Calculated properties

formula, method, remark, calculated band gap [eV]
the Σ5 (740)/(810)[001] asymmetric tilt grain boundary in diamond-cubic Si, DFT-PBEsol, "from thin grains and few k-points, so it can be tenths of an eV off", 0.76